r2SCAN+rVV10 gives EtSH adsorbed on bare α-quartz SiO2(0001), closed by siloxane bridges (associative (non-dissociative) adsorption at 0.70 nm⁻²) an energy cost of deforming the surface to its adsorbed geometry of 0.01 eV, an E_def(adsorbate) of 0.00 eV, an interaction energy of adsorbate and substrate frozen in their adsorbed geometries of -0.31 eV and a non-local dispersion part of the adsorption energy of -0.19 eV.

r2SCAN+rVV10 gives acetylacetone (enol) adsorbed on hydroxylated monoclinic HfO2(-111), with 2.3 terminal OH, 2.3 bridging OH and 2.3 H2O per nm² (associative (non-dissociative) adsorption at 0.76 nm⁻²) (remark: at best metastable, as a reacted form is lower in r2SCAN+rVV10) an energy cost of deforming the surface to its adsorbed geometry of 0.28 eV, an E_def(adsorbate) of 0.17 eV, an interaction energy of adsorbate and substrate frozen in their adsorbed geometries of -1.70 eV and a non-local dispersion part of the adsorption energy of -0.43 eV.

r2SCAN+rVV10 predicts that NMe3 adsorbed on Si(100)-(2×1), with one Cl on each dimer atom (associative (non-dissociative) adsorption at 0.85 nm⁻²) has an energy cost of deforming the surface to its adsorbed geometry of 0.01 eV, an E_def(adsorbate) of 0.00 eV, an interaction energy of adsorbate and substrate frozen in their adsorbed geometries of -0.29 eV and a non-local dispersion part of the adsorption energy of -0.18 eV.

r2SCAN+rVV10 gives BF3 adsorbed on amorphous Si3N4 with 4.3 NH2 and 4.3 NH per nm² (coverage 0.86 per nm², intact) (remark: one small patch, and a learned potential made the glass; the surface is metastable, as it has a lower form) an energy cost of deforming the surface to its adsorbed geometry of 0.31 eV, an E_def(adsorbate) of 1.50 eV, an interaction energy of adsorbate and substrate frozen in their adsorbed geometries of -3.47 eV, a non-local dispersion part of the adsorption energy of -0.23 eV, a change in zero-point energy upon adsorption of 0.02 eV and a highest harmonic ν̃ of the adsorbate of 1161 cm⁻¹.

r2SCAN+rVV10 predicts that adsorbed SiH2Cl2 on bare Mo(110) (associative (non-dissociative) adsorption at 0.89 nm⁻²) (remark: at best metastable, as a reacted form is lower in r2SCAN+rVV10) has an energy cost of deforming the surface to its adsorbed geometry of 0.14 eV, an E_def(adsorbate) of 2.61 eV, an interaction energy of adsorbate and substrate frozen in their adsorbed geometries of -5.62 eV, a non-local dispersion part of the adsorption energy of -0.43 eV, a change in zero-point energy upon adsorption of -0.06 eV and a highest harmonic ν̃ of the adsorbate of 1585 cm⁻¹.

r2SCAN+rVV10 predicts that RuO4 on H-covered Ru(0001) (θ_H = 1 ML, fcc hollows) (associative (non-dissociative) adsorption at 0.99 nm⁻²) (remark: at best metastable, as a reacted form is lower in r2SCAN+rVV10) has an energy cost of deforming the surface to its adsorbed geometry of 0.45 eV, an E_def(adsorbate) of 0.64 eV, an interaction energy of adsorbate and substrate frozen in their adsorbed geometries of -1.90 eV, a non-local dispersion part of the adsorption energy of -0.39 eV, a change in zero-point energy upon adsorption of -0.01 eV and a highest harmonic ν̃ of the adsorbate of 952 cm⁻¹.

r2SCAN+rVV10 gives EtNH2 adsorbed on bare anatase TiO2(101) (coverage 0.86 per nm², intact) an energy cost of deforming the surface to its adsorbed geometry of 0.25 eV, an E_def(adsorbate) of 0.03 eV, an interaction energy of adsorbate and substrate frozen in their adsorbed geometries of -1.80 eV and a non-local dispersion part of the adsorption energy of -0.27 eV.

r2SCAN+rVV10 gives RuCp2/Cu(111) (clean surface) (associative (non-dissociative) adsorption at 1.14 nm⁻²) an energy cost of deforming the surface to its adsorbed geometry of 0.01 eV, an E_def(adsorbate) of 0.01 eV, an interaction energy of adsorbate and substrate frozen in their adsorbed geometries of -0.79 eV and a non-local dispersion part of the adsorption energy of -0.53 eV.